formula	space group	case	method	remark	result
Co2Pt4AuCu	P4mm	+3% (110) biaxial strain, out-of-plane dimension fixed	EAM (force field)	-	strain energy 32.09 meV atom⁻¹; average in-plane normal stress (+ tensile, − compressive) 11.74 GPa
PbCd2ZnSe4	Cm	(010) in-plane biaxial strain of +0.8%	MACE-MPA-0 (machine-learned potential)	-	strain energy 0.669 meV atom⁻¹; average in-plane normal stress (+ tensile, − compressive) 0.444 GPa
NbAs2	C2/m	+2.4% biaxial strain in the (001) plane	PET-OMat-S (machine-learned potential)	-	strain energy 14.65 meV atom⁻¹; average in-plane normal stress (+ tensile, − compressive) 4.851 GPa
Heusler TiCu2Al	-	(111) in-plane biaxial strain of +1.2%	EAM (force field)	-	strain energy 1.901 meV atom⁻¹; average in-plane normal stress (+ tensile, − compressive) 1.699 GPa
MnFeNi4Ga2	P4/mmm	under uniaxial strain of +1% in the [001] direction	SevenNet-0 (machine-learned potential)	-	strain energy 0.140 meV atom⁻¹; stress along the uniaxial loading direction (positive for tension) 0.390 GPa
Pt6Ag2Zn	Fmmm	+2.4% biaxial strain in the (001) plane	PET-OMAD-S (machine-learned potential)	-	strain energy 11.90 meV atom⁻¹; average in-plane normal stress (+ tensile, − compressive) 4.801 GPa
CaGe4O9	C2	(010) in-plane biaxial strain of -1%	rigid-ion Morse (force field)	-	strain energy 1.805 meV atom⁻¹; average in-plane normal stress (+ tensile, − compressive) -2.220 GPa
1T-PtS2	-	shear strain of +4.5% between the [11-20] and [0001] directions	GFN1-xTB (tight binding)	doubtful: it relaxed to a cell whose proportions differ from the given one's by over 8%	strain energy -154.8 meV atom⁻¹; τ_shear 4.957 GPa
Y3ZrRh4	P4/mmm	+1% biaxial strain in the (001) plane	PBEsol	doubtful	strain energy 2.593 meV atom⁻¹
cubic perovskite SrSnO3	-	(111) in-plane biaxial strain of +3%	rigid-ion Morse (force field)	-	strain energy 21.49 meV atom⁻¹; average in-plane normal stress (+ tensile, − compressive) 8.197 GPa
BaSrMnZn2As2O2	I4mm	(001) in-plane biaxial strain of +1%	MACE-MPA-0 (machine-learned potential)	-	strain energy 1.665 meV atom⁻¹; average in-plane normal stress (+ tensile, − compressive) 1.391 GPa
In2F3	C2/m	+1.5% (001) biaxial strain, out-of-plane dimension fixed	r2SCAN	-	strain energy 1.405 meV atom⁻¹; average in-plane normal stress (+ tensile, − compressive) 1.339 GPa